Simulation summary

GGA-PBE gives SnSi2 (space group I4/mmm) a formation energy of 0.40 eV per atom. GGA-PBEsol gives CuFeCl4 (space group Cmmm) a formation energy of -0.68 eV per atom. SCAN predicts that InGa3B2P6 (space group P3m1) (remark: doubtful: it includes the strain energy of another functional's geometry) has a formation energy of -0.13 eV per atom. PET-MAD-S 1.6+D3(BJ) (machine-learned potential) gives ordered InTe0.5Se0.5 (space group R3m) a formation energy of -0.55 eV per atom. LAK gives CoCu (space group P-3m1) (remark: doubtful: it includes the strain energy of another functional's geometry) a formation energy of 0.07 eV per atom. MS2 gives PbCdSSe (space group P-6m2) (remark: doubtful: it includes the strain energy of another functional's geometry) a formation energy of -0.32 eV per atom. SevenNet-l3i5 (machine-learned potential) gives an atomically thin sheet of BiSbSe3 a formation energy of -0.32 eV per atom. GGA-PBEsol predicts that Rh2CuAl5 (space group Pm) has a formation energy of -0.55 eV per atom. PBE+U predicts that LiAgMn2F6 (space group P21/m) has a formation energy of -2.63 eV per atom. rev-vdW-DF2 gives CuPbSTe (space group R3m) a formation energy of -0.11 eV per atom. GGA-PBE gives TmMn2GeC (space group Cmcm) a formation energy of -0.41 eV per atom. GGA-PBEsol gives BaAl2ZrO6 (space group P21/m) a formation energy of -2.94 eV per atom.